Pm-3m RuAl(100) on Cmc21 Sr2Nb2O7(010) / r2SCAN+rVV10 with HSE06 band edges (remark: this method failed a lab check: a barrier's change between two metals on one substrate) / electron Schottky barrier: 0.02 eV
orthorhombic lanthanum hydroxycarbonate (P2_12_12_1), evaluated at temperature T = 300 K / r2SCAN / ω at 90% κ_ph accumulation: 181 cm-1
Au1 Mg4 Pd7 (P-1) / r2SCAN / V_zz(Au): 13.6 ×10²¹ V/m² / asymmetry parameter η of the Au EFG tensor: 0.41 / magnitude of C_Q(Au): 180 MHz / highest Au NQR frequency: 92.7 MHz
Ba1 Nb2 O11 P2 (R-3c) / r2SCAN / Frohlich coupling strength for holes: 7.57
Al1 Pt2 Rh1 Sn2 Y3 (Amm2) / r2SCAN / V_zz(Pt): 43.7 ×10²¹ V/m² / asymmetry parameter η of the Pt EFG tensor: 0.27
FeRhCu (P4/nmm) / r2SCAN + spin-orbit coupling / magnetocrystalline anisotropy constant: -0.082 MJ/m³ / magnetic anisotropy energy (MAE): -0.019 meV per magnetic atom
Ge1 Mn1 Zr1 (Pnma) / r2SCAN + spin-orbit coupling / Mn orbital moment for magnetization along the a axis: 0.014 μB / orbital contribution to the Zr magnetic moment with spins oriented along the c axis: -0.008 μB / orbital contribution to the Mn magnetic moment with spins oriented along the c axis: 0.010 μB
B1 Pt6 Sc2 (R-3m) / r2SCAN / V_zz(Pt): -10.6 ×10²¹ V/m² / asymmetry parameter η of the Pt EFG tensor: 0.49